First-principles data

Ru(Me-amd)(CO)2 adsorbed on Ru(10-15), Me-amd: N,N'-dimethylacetamidinate
functional: rev-vdW-DF2
shortest adsorbate-surface Ru-Ru bond length: 2.55 angstrom
shortest N-Ru distance (adsorbate N, surface Ru): 2.09 angstrom
shortest C-Ru distance (adsorbate C, surface Ru): 2.03 angstrom
longest C-N bond length in the adsorbate: 1.49 angstrom
C–C bond distance in the adsorbate: 1.50 angstrom
intramolecular Ru–N bond length of the adsorbed species: 2.23 angstrom